DFT results

- a-HfO2 with a surface OH coverage of 6.7 per nm², reaction AlMe3 → AlMe2* + Me* (AlMe3 = trimethylaluminium), surface cell area 1.19 nm², p = 10 Pa: transition-state theory on HSE06-D3(BJ)//r2SCAN+rVV10 (remark: r2SCAN+rVV10 missed its lab check on sticking probabilities; one patch of a glass that a learned potential made; the product can fall back, so it assumes a further step that takes 1 s; with estimated vibrations) log10 of the net rate per site in s⁻¹, ignoring competing reactions (150 °C) -0.2, log10 of the net rate per site in s⁻¹, ignoring competing reactions (250 °C) -0.2, log10 of the net rate per site in s⁻¹, ignoring competing reactions (350 °C) -1.1, log10 of the net rate per site in s⁻¹, ignoring competing reactions (450 °C) -3.0
- a-Ta2O5 with a surface OH coverage of 4.7 per nm², reaction O-[C5H13O2Si]* + Ru(EtCp)2 → O-Ru(EtCp)* + [C5H13O2Si]EtCp (Ru(EtCp)2 = bis(ethylcyclopentadienyl)ruthenium) at a full inhibitor layer of trimethoxy(propyl)silane (bound by Si(nPr)(OMe)3 + H* → SiC5H13O2* + CH4O; 1.6 per nm²), less one molecule per cell,, surface cell area 1.27 nm², p = 10 Pa: transition-state theory on optB88-vdW//r2SCAN+rVV10 (remark: not checked against measurements; from a constrained structure, not a true saddle; one patch of a glass that a learned potential made; the final products' energy is unknown; the slab has a lower form; with estimated vibrations) log10 of the net rate per site in s⁻¹, ignoring competing reactions (150 °C) -51.4, log10 of the net rate per site in s⁻¹, ignoring competing reactions (250 °C) -41.4, log10 of the net rate per site in s⁻¹, ignoring competing reactions (350 °C) -35.1
- bare (110) face of tungsten, reaction Mo(CO)6 → Mo(CO)5* + CO* at a full inhibitor layer of ethanethiol (bound by EtSH → C2H5S* + ½ H2; 6.1 per nm²), surface cell area 1.48 nm², p = 10 Pa: transition-state theory on optB88-vdW//r2SCAN+rVV10 (remark: not checked against measurements; the inhibitors move aside, over an unknown barrier; with estimated vibrations) log10 of the net rate per site in s⁻¹, ignoring competing reactions (150 °C) -29.3, log10 of the net rate per site in s⁻¹, ignoring competing reactions (250 °C) -24.2, log10 of the net rate per site in s⁻¹, ignoring competing reactions (350 °C) -20.7
- a-SiO2 with a surface OH coverage of 4.1 per nm², reaction O-[C3H9Si]* + MoO2Br2 → O-MoO2Br* + [C3H9Si]Br at a full inhibitor layer of (dimethylamino)trimethylsilane (bound by SiMe3(NMe2) + H* → SiC3H9* + C2H7N; 2.8 per nm²), less one molecule per cell,, surface cell area 1.45 nm², p = 10 Pa: transition-state theory on ωB97M-V//r2SCAN+rVV10 (remark: not checked against measurements; one patch of a glass that a learned potential made; the slab has a lower form; with estimated vibrations) log10 of the net rate per site in s⁻¹, ignoring competing reactions (250 °C) -9.6, log10 of the net rate per site in s⁻¹, ignoring competing reactions (400 °C) -7.6, log10 of the net rate per site in s⁻¹, ignoring competing reactions (550 °C) -6.3
- bare (0001) face of ruthenium, reaction Hf(OiPr)4 → C12H27HfO4* + H* (by C-H scission; Hf(OiPr)4 = tetraisopropoxohafnium) at a full inhibitor layer of aniline (bound by aniline → C6H6N* + ½ H2; 1.9 per nm²), less one molecule per cell,, surface cell area 1.57 nm², p = 10 Pa: transition-state theory on rev-vdW-DF2//r2SCAN+rVV10 (remark: not checked against measurements; assumes that the H is carried off; with estimated vibrations) log10 of the net rate per site in s⁻¹, ignoring competing reactions (150 °C) 3.2, log10 of the net rate per site in s⁻¹, ignoring competing reactions (250 °C) 4.0, log10 of the net rate per site in s⁻¹, ignoring competing reactions (350 °C) 4.0
- a-Al2O3 with a surface OH coverage of 7.2 per nm², reaction [C4H9O3P]H* + HfCl4 → [C4H9O3P]HfCl3* + HCl at a full inhibitor layer of butylphosphonic acid (bound by BuPO3H2 + OH* → PC4H10O3* + H2O; 5.4 per nm²), less one molecule per cell,, surface cell area 1.11 nm², p = 10 Pa: transition-state theory on optB88-vdW//r2SCAN+rVV10 (remark: not checked against measurements; a chelated product may be lower; one patch of a glass that a learned potential made; the reference layer relaxed to a lower form; the slab has a lower form; with estimated vibrations) log10 of the net rate per site in s⁻¹, ignoring competing reactions (150 °C) 3.3, log10 of the net rate per site in s⁻¹, ignoring competing reactions (250 °C) 2.6, log10 of the net rate per site in s⁻¹, ignoring competing reactions (350 °C) 2.1
- a-Si3N4 with 4.3 NH2/nm² and 4.3 NH/nm², reaction C5HF6O2* + H2 → Hhfac + H* at a full inhibitor layer of hexafluoroacetylacetone (enol) (bound by Hhfac + NH2* → C5HO2F6* + NH3; 1.7 per nm²), surface cell area 1.16 nm², p = 10 Pa: transition-state theory on HSE06-D3(BJ)//r2SCAN+rVV10 (remark: r2SCAN+rVV10 missed its lab check on layers' densities and losses; its edge-sharing tetrahedra may be unusually reactive; one patch of a glass that a learned potential made; the slab has a lower form) log10 of the net rate per site in s⁻¹, ignoring competing reactions (150 °C) -22.7, log10 of the net rate per site in s⁻¹, ignoring competing reactions (250 °C) -18.0, log10 of the net rate per site in s⁻¹, ignoring competing reactions (350 °C) -14.8, log10 of the net rate per site in s⁻¹, ignoring competing reactions (450 °C) -12.5
- Si0.5Ge0.5(100)-2×1 surface with one hydrogen atom bonded to each end of every dimer, reaction Si-H* + BCl3 → Si-Cl* + BHCl2, surface cell area 1.22 nm², p = 10 Pa: transition-state theory on HSE06-D3(BJ)//r2SCAN+rVV10 (remark: r2SCAN+rVV10 missed its lab check on sticking probabilities; one random arrangement of the alloy; with estimated vibrations) log10 of the net rate per site in s⁻¹, ignoring competing reactions (150 °C) -2.5, log10 of the net rate per site in s⁻¹, ignoring competing reactions (250 °C) -2.0, log10 of the net rate per site in s⁻¹, ignoring competing reactions (350 °C) -1.6, log10 of the net rate per site in s⁻¹, ignoring competing reactions (450 °C) -1.3
- bare (110) face of molybdenum, reaction [C5H7O2]* + Ru(tmm)(CO)3 → [C5H7O2]Ru(tmm)(CO)2* + CO (Ru(tmm)(CO)3 = tricarbonyl(trimethylenemethane)ruthenium) at a full inhibitor layer of acetylacetone (enol) (bound by Hacac → C5H7O2* + ½ H2; 3.3 per nm²), less one molecule per cell,, surface cell area 1.54 nm², p = 10 Pa: transition-state theory on rev-vdW-DF2//r2SCAN+rVV10 (remark: not checked against measurements; from a constrained structure, not a true saddle; the constraint may raise the top; with estimated vibrations) log10 of the net rate per site in s⁻¹, ignoring competing reactions (150 °C) -10.8, log10 of the net rate per site in s⁻¹, ignoring competing reactions (250 °C) -9.3, log10 of the net rate per site in s⁻¹, ignoring competing reactions (350 °C) -8.3
- OH-covered Cu2O(100) (5.6 bridging OH per nm²), a model for native Cu oxide, reaction [C2H5O]* + MoCl5 → Cl* + [C2H5O]MoCl4 at a full inhibitor layer of ethanol (bound by EtOH + OH* → C2H5O* + H2O; 5.6 per nm²), surface cell area 1.43 nm², p = 10 Pa: transition-state theory on HSE06-D3(BJ)//r2SCAN+rVV10 (remark: not checked against measurements; from a constrained structure, not a true saddle; its electronic state is in doubt; other bonds change too; the adsorbed precursor is ionized, so this holds only at about one per cell; with estimated vibrations) log10 of the net rate per site in s⁻¹, ignoring competing reactions (250 °C) 2.0, log10 of the net rate per site in s⁻¹, ignoring competing reactions (400 °C) 1.6, log10 of the net rate per site in s⁻¹, ignoring competing reactions (550 °C) 1.4
- bare (100) face of TiN, reaction Ru(EtCp)2 → C14H17Ru* + H* (by C-H scission, on the surface's metal atoms; Ru(EtCp)2 = bis(ethylcyclopentadienyl)ruthenium) at a full inhibitor layer of thiophene (bound by thiophene → C4H3S* + ½ H2; 3.9 per nm²), less one molecule per cell,, surface cell area 1.78 nm², p = 10 Pa: transition-state theory on rev-vdW-DF2//r2SCAN+rVV10 (remark: not checked against measurements; assumes that the H is carried off; from a constrained structure, not a true saddle; other bonds change too; with estimated vibrations) log10 of the net rate per site in s⁻¹, ignoring competing reactions (150 °C) -4.9, log10 of the net rate per site in s⁻¹, ignoring competing reactions (250 °C) -4.1, log10 of the net rate per site in s⁻¹, ignoring competing reactions (350 °C) -3.6
- hydroxylated monoclinic ZrO2(-111) facet bearing 4.5 bridging OH groups per square nanometer, reaction O-H* + Ru(EtCp)2 → O-Ru(EtCp)* + EtCpH (Ru(EtCp)2 = bis(ethylcyclopentadienyl)ruthenium) at a full inhibitor layer of aniline (bound by aniline + OH* → C6H6N* + H2O; 2.3 per nm²), surface cell area 1.33 nm², p = 10 Pa: transition-state theory on r2SCAN+rVV10 (remark: not checked against measurements; from a constrained structure, not a true saddle; with estimated vibrations) log10 of the net rate per site in s⁻¹, ignoring competing reactions (150 °C) -14.3, log10 of the net rate per site in s⁻¹, ignoring competing reactions (250 °C) -12.0, log10 of the net rate per site in s⁻¹, ignoring competing reactions (350 °C) -10.3